[r2SCAN+rVV10] amorphous phase of La2Si2O7, reaction Si-O + HF → Si-F + H-O of one molecule with one Si-O bond, at one 1.61 Å bond picked for a low transition state, with the attacked Si bonded to 4 O, and the leaving O to 1 Si and 2 La at angles of 121° and 125° to the bond, at the transition state (remark: a learned potential made the glass; other bonds change too; the attacked bond doesn't fully break): net Bader charge of the silicon atom under attack = 3.21 e, Bader charge on the leaving O atom = -1.53 e, Bader charge of the fluorine from the molecule = -0.81 e, Bader charge q(H) of the transferred atom = 0.69 e
[r2SCAN+rVV10] non-crystalline SiCN hydrogenated to 21 at.% H (cell formula Si46N32C26H28), reaction Si-H + HCl → Si-Cl + H2 of one molecule with one Si-H bond, at one 1.49 Å bond picked for a low transition state, with the attacked Si bonded to 1 H and 3 C, and the leaving H to 1 Si, in the product (remark: the glass is a bond-switching model): net Bader charge of the silicon atom under attack = 2.76 e, Bader charge of the chlorine from the molecule = -0.78 e
[r2SCAN+rVV10] glassy SiO_x at x = 1.75 (Si40O70 structural model), reaction Si-Si + HCl → Si-Cl + H-Si of one molecule with one Si-Si bond, product, at a typical 2.38 Å Si–Si bond, attacked Si bonded to 3 O and 1 Si, leaving Si to 3 O and 1 Si at 107°, 108° and 118° to the bond (remark: the glass is a bond-switching model): net Bader charge of the silicon atom under attack = 3.18 e, Bader charge on the leaving Si atom = 3.14 e, Bader charge of the chlorine from the molecule = -0.76 e, Bader charge q(H) of the transferred atom = -0.67 e
[r2SCAN+rVV10] ordinary-density a-SiO2 constructed with a bond-switching algorithm, reaction Si-O + H2 → Si-H + H-O of one molecule with one Si-O bond, pre-reaction complex at one 1.64 Å bond chosen for a low-energy transition state, attacked Si bonded to 4 O, leaving O bonded to 2 Si, Si–O–Si angle 129° (remark: the glass is a bond-switching model): net Bader charge of the silicon atom under attack = 3.26 e, Bader charge on the leaving O atom = -1.63 e, Bader effective charge of the attacking H atom from the molecule = 0.00 e, Bader charge q(H) of the transferred atom = 0.00 e
[r2SCAN+rVV10] amorphous SiOₓ with x = 1.5 (modelled as Si44O66), reaction Si-Si + HCl → Si-Cl + H-Si of one molecule with one Si-Si bond, at one 2.37 Å bond picked as typical, with the attacked Si bonded to 3 O and 1 Si, and the leaving Si to 2 O and 2 Si at angles of 99°, 109° and 117° to the bond, in the product (remark: the glass is a bond-switching model): net Bader charge of the silicon atom under attack = 3.18 e, Bader charge on the leaving Si atom = 2.44 e, Bader charge of the chlorine from the molecule = -0.75 e, Bader charge q(H) of the transferred atom = -0.66 e
[r2SCAN+rVV10] Si52N56H16 model of Si-rich a-SiN:H with 13% hydrogen content, reaction Si-Si + HCl → Si-Cl + H-Si of one molecule with one Si-Si bond, at one 2.41 Å bond picked as typical, with the attacked Si bonded to 1 H, 2 N and 1 Si, and the leaving Si to 3 N and 1 Si at angles of 107°, 110° and 111° to the bond, at the transition state (remark: the glass is a bond-switching model; other bonds change too): net Bader charge of the silicon atom under attack = 2.56 e, Bader charge on the leaving Si atom = 2.69 e, Bader charge of the chlorine from the molecule = -0.52 e, Bader charge q(H) of the transferred atom = -0.33 e
[r2SCAN+rVV10] amorphous Si2N2O, reaction Si-O + CH3OH → Si-OCH3 + H-O of one molecule with one Si-O bond, at one 1.61 Å bond picked as typical, with the attacked Si bonded to 3 O and 1 N, and the leaving O to 2 Si at an angle of 114° to the bond, at the transition state (remark: a learned potential made the glass; the attacked bond doesn't fully break): net Bader charge of the silicon atom under attack = 3.20 e, Bader charge on the leaving O atom = -1.55 e, Bader charge of the oxygen from the molecule = -1.32 e, Bader charge q(H) of the transferred atom = 0.63 e
[r2SCAN+rVV10] amorphous phase of Si4O5N2, reaction Si-O + H2 → Si-H + H-O of one molecule with one Si-O bond, in the final state after cleaving one typical 1.65 Å bond of a 139° Si–O–Si bridge, attacked Si center with 2 O and 2 N ligands, leaving O linked to 2 Si (remark: a learned potential made the glass): net Bader charge of the silicon atom under attack = 3.05 e, Bader charge on the leaving O atom = -1.46 e, Bader effective charge of the attacking H atom from the molecule = -0.68 e, Bader charge q(H) of the transferred atom = 0.65 e
[r2SCAN+rVV10] H-free a-SiO_xC_y with 9 at.% C (cell composition Si42C10O64), reaction Si-C + H2S → Si-SH + H-C of one molecule with one Si-C bond, at one 1.88 Å bond picked as typical, with the attacked Si bonded to 2 O and 2 C, and the leaving C to 4 Si at angles of 87°, 109° and 139° to the bond, before the molecule comes (remark: the glass is a bond-switching model): net Bader charge of the silicon atom under attack = 3.02 e, Bader charge on the leaving C atom = -2.75 e
[r2SCAN+rVV10] amorphous hydrogenated silicon carbide (a-SiC:H) containing 42 at.% hydrogen (Si40C44H60 model), reaction Si-H + H2S → Si-SH + H2 of one molecule with one Si-H bond, at one 1.49 Å bond picked for a low product, with the attacked Si bonded to 1 H and 3 C, and the leaving H to 1 Si, before the molecule comes (remark: the glass is a bond-switching model): net Bader charge of the silicon atom under attack = 2.74 e, Bader charge on the leaving H atom = -0.67 e
[r2SCAN+rVV10] amorphous organosilicate dielectric (SiCOH) with a CH2 bridge fraction of 0.25 (model composition Si32C16O48H32), reaction Si-C + H2S → Si-SH + H-C of one molecule with one Si-C bond, cleavage product of one typical scissile bond (1.85 Å), from attack at Si bearing 2 O and 2 C, leaving-group C attached to 2 H and 2 Si at 110°, 110° and 111° to the original bond (remark: the glass is a bond-switching model): net Bader charge of the silicon atom under attack = 3.00 e, Bader charge on the leaving C atom = -0.74 e, Bader charge of the sulfur from the molecule = -0.66 e, Bader charge q(H) of the transferred atom = 0.05 e
[r2SCAN+rVV10] amorphous phase of Y2Si2O7, reaction Si-O + HF → Si-F + H-O of one molecule with one Si-O bond, one 1.64 Å bond selected for a low-lying TS, attacked Si [4 O], leaving O [1 Si, 2 Y], angles 106°, 147° to the bond, product (remark: a learned potential made the glass; other bonds change too; the molecule splits at another bond first): net Bader charge of the silicon atom under attack = 3.26 e, Bader charge on the leaving O atom = -1.36 e, Bader charge of the fluorine from the molecule = -0.88 e, Bader charge q(H) of the transferred atom = 0.65 e
[r2SCAN+rVV10] organosilicate glass (SiCOH) with one methyl group to each Si (modelled as Si22C22O33H66), reaction Si-O + H2S → Si-SH + H-O of one molecule with one Si-O bond, at one 1.64 Å bond picked for a low transition state, with the attacked Si bonded to 3 O and 1 C, and the leaving O to 2 Si at an angle of 127° to the bond, at the transition state (remark: the glass is a bond-switching model): net Bader charge of the silicon atom under attack = 2.99 e, Bader charge on the leaving O atom = -1.51 e, Bader charge of the sulfur from the molecule = -0.60 e, Bader charge q(H) of the transferred atom = 0.64 e
[r2SCAN+rVV10] borosilicate glass with four B to 15 Si (modelled as Si30B8O72), reaction Si-O + NH3 → Si-NH2 + H-O of one molecule with one Si-O bond, at one 1.61 Å bond picked as typical, with the attacked Si bonded to 4 O, and the leaving O to 2 Si at an angle of 153° to the bond, in the product (remark: the glass is a bond-switching model): net Bader charge of the silicon atom under attack = 3.23 e, Bader charge on the leaving O atom = -1.51 e, Bader charge of the nitrogen from the molecule = -1.63 e, Bader charge q(H) of the transferred atom = 0.65 e
[r2SCAN+rVV10] hydrogenated amorphous silicon, with 10% H (modelled as H12Si108), reaction Si-Si + HCl → Si-Cl + H-Si of one molecule with one Si-Si bond, at one 2.29 Å bond picked as typical, with the attacked Si bonded to 1 H and 3 Si, and the leaving Si to 4 Si at angles of 103°, 113° and 123° to the bond, at the transition state (remark: a learned potential made the glass; the attacked bond doesn't fully break): net Bader charge of the silicon atom under attack = 0.38 e, Bader charge on the leaving Si atom = -0.09 e, Bader charge of the chlorine from the molecule = -0.55 e, Bader charge q(H) of the transferred atom = -0.23 e
[r2SCAN+rVV10] amorphous phase of CaMgSi2O6, reaction Si-O + NH3 → Si-NH2 + H-O of one molecule with one Si-O bond, at one 1.65 Å bond picked for a low product, with the attacked Si bonded to 4 O, and the leaving O to 1 Si and 2 Mg at angles of 113° and 125° to the bond, before the molecule comes (remark: a learned potential made the glass): net Bader charge of the silicon atom under attack = 3.22 e, Bader charge on the leaving O atom = -1.64 e
[r2SCAN+rVV10] fluorosilicate glass (SiOF) with 7% F (modelled as Si36F8O68), reaction Si-O + H2S → Si-SH + H-O of one molecule with one Si-O bond, at one 1.59 Å bond picked as typical, with the attacked Si bonded to 1 F and 3 O, and the leaving O to 2 Si at an angle of 153° to the bond, at the transition state (remark: the glass is a bond-switching model; the attacked bond doesn't fully break): net Bader charge of the silicon atom under attack = 3.17 e, Bader charge on the leaving O atom = -1.54 e, Bader charge of the sulfur from the molecule = -0.55 e, Bader charge q(H) of the transferred atom = 0.62 e
[r2SCAN+rVV10] porous OSG low-k dielectric (SiCOH) with Si:CH3 = 3:2 (represented by Si27C18O45H54), reaction Si-CH3 + H2S → Si-SH + CH4 of one molecule with one Si-CH3 bond, at one 1.84 Å bond picked for a low product, with the attacked Si bonded to 3 O and 1 C, and the leaving C to 3 H and 1 Si at angles of 109°, 111° and 113° to the bond, at the transition state (remark: the glass is a bond-switching model): net Bader charge of the silicon atom under attack = 3.12 e, Bader charge on the leaving C atom = -0.46 e, Bader charge of the sulfur from the molecule = -0.44 e, Bader charge q(H) of the transferred atom = 0.07 e
[r2SCAN+rVV10] amorphous phase of Al2SiO5, reaction Si-O + HCl → Si-Cl + H-O of one molecule with one Si-O bond, one Si–O site (1.57 Å) chosen for a low transition state, Si attacked and bonded to 4 O, O leaving and bonded to 1 Si and 1 Al at 134° to the bond, at the saddle point of the reaction (remark: a learned potential made the glass; the attacked bond doesn't fully break): net Bader charge of the silicon atom under attack = 3.22 e, Bader charge on the leaving O atom = -1.54 e, Bader charge of the chlorine from the molecule = -0.71 e, Bader charge q(H) of the transferred atom = 0.65 e
[r2SCAN+rVV10] amorphous phase of Hf2Si2O5N2, reaction Si-O + HBr → Si-Br + H-O of one molecule with one Si-O bond, at one 1.6 Å bond picked for a low transition state and for a low product, with the attacked Si bonded to 3 O and 1 N, and the leaving O to 1 Si and 1 Hf at an angle of 137° to the bond, with the molecule beside it, before it reacts (remark: a learned potential made the glass; other bonds change too): net Bader charge of the silicon atom under attack = 3.18 e, Bader charge on the leaving O atom = -1.48 e, Bader charge of the bromine from the molecule = -0.18 e, Bader charge q(H) of the transferred atom = 0.23 e
[r2SCAN+rVV10] non-crystalline SiBCN with 8 atom % H (represented by Si28B24N54C8H10), reaction Si-N + CH3OH → Si-OCH3 + H-N of one molecule with one Si-N bond, in the pre-reaction complex at one representative 1.78 Å Si–N bond, attacked Si coordinated by 4 N, leaving N by 3 Si at 111° and 122° to that bond (remark: the glass is a bond-switching model): net Bader charge of the silicon atom under attack = 3.09 e, Bader charge on the leaving N atom = -2.31 e, Bader charge of the oxygen from the molecule = -1.34 e, Bader charge q(H) of the transferred atom = 0.66 e
[r2SCAN+rVV10] non-crystalline SiOCN with 11 atom % H (represented by Si40O40N18C10H14), reaction Si-O + H2S → Si-SH + H-O of one molecule with one Si-O bond, at one 1.66 Å bond picked as typical, with the attacked Si bonded to 2 O, 1 N and 1 C, and the leaving O to 2 Si at an angle of 120° to the bond, at the transition state (remark: the glass is a bond-switching model; the attacked bond doesn't fully break): net Bader charge of the silicon atom under attack = 2.92 e, Bader charge on the leaving O atom = -1.56 e, Bader charge of the sulfur from the molecule = -0.48 e, Bader charge q(H) of the transferred atom = 0.63 e
[r2SCAN+rVV10] BPSG oxide with atomic ratios B/Si = 3/14 and P/Si = 2/14 (simulation cell Si28B6P4O75), reaction Si-O + H2S → Si-SH + H-O of one molecule with one Si-O bond, at one 1.66 Å bond picked for a low transition state, with the attacked Si bonded to 4 O, and the leaving O to 1 P and 1 Si at an angle of 123° to the bond, before the molecule comes (remark: the glass is a bond-switching model): net Bader charge of the silicon atom under attack = 3.26 e, Bader charge on the leaving O atom = -1.59 e